DFT results

Q: What does r2SCAN meta-GGA give for Zn4Rh5Fe in P4/mmm, No. 123?
A: The volume is 13 Å³ per atom.

Q: What does r2SCAN meta-GGA give for U2ScK3O9 in P-3m1, No. 164?
A: The volume is 15 Å³ per atom.